[PBEsol] monoclinic CdMg5O6 [C2/m, #12], +1.5% biaxial strain in the (001) plane: strain energy per atom = 4.423 meV per atom, mean in-plane stress σ∥ (positive = tensile) = 4.879 GPa